Simulation summary

Crystal  Symmetry  Functional  Result  observed
MoBr3  P63/mcm  r²SCAN+rVV10  density ρ 4.85 g/cm^3; atomization energy per atom 3.38 eV atom⁻¹  density = 4.89 g/cm³ (hexagonal, 298 K)
CsBiMn4Cl6  F-43m  r²SCAN+U+rVV10  density ρ 2.76 g/cm^3; signed distance to the hull of all other phases (positive above) 159 meV/atom  -
Rb2RhH5  Fmm2  r²SCAN  density ρ 2.86 g/cm^3; atomization energy per atom 2.57 eV atom⁻¹  -
Ba2BeO3  Cmcm  r²SCAN  density ρ 5.75 g/cm^3; atomization energy per atom 5.52 eV atom⁻¹  -
ScGeF5  Ama2  r²SCAN+rVV10  density ρ 3.22 g/cm^3; atomization energy per atom 5.17 eV atom⁻¹  -
TiPN3  C2/c  r²SCAN  density ρ 4.08 g/cm^3; atomization energy per atom 5.51 eV atom⁻¹  -
IrHS2  Pnnm  r²SCAN  density ρ 7.93 g/cm^3; signed distance to the hull of all other phases (positive above) 23 meV/atom; atomization energy per atom 4.21 eV atom⁻¹  -
LiAlVF6  P42nm  r²SCAN+U  density ρ 3.47 g/cm^3; signed distance to the hull of all other phases (positive above) 12 meV/atom  -